compound & system & method & remark & result \\
\hline
bare C54-phase TiSi$_{2}$(001) & Mg atom (bonded to 7 C, and to 2 Si and Ti of the surface) of intact adsorbed MgCp2, adsorbate coverage of 0.64 per nm² & RPBE ΔSCF on r2SCAN+rVV10 geometries & not checked against measurements; the thin slab distorts; the surface is metastable, as it has a lower form; partly dissociated, with a bond stretched by over 18% & core-level Mg 2p3/2 binding-energy shift (relative to Mg bonded to 10 C in gaseous MgCp2, after adding the adsorbate-free surface's work function) -2.11 eV \\
a-Ga-Zn-O (cation ratio Ga:Zn = 1:2) & O atom (bonded to 1 Ga and 2 Zn; 3.62 Å from the defect) at an O vacancy (charge +2; the missing O was bonded to 4 Zn; nearest metals Zn at 2.2 Å, Zn at 2.6 Å, Zn at 3.0 Å, Ga at 3.1 Å and Zn at 3.2 Å) & HSE06 on r2SCAN geometries & such values missed their lab check; a learned potential made the glass & ¹⁷O quadrupolar coupling constant C_Q 4.55 MHz \\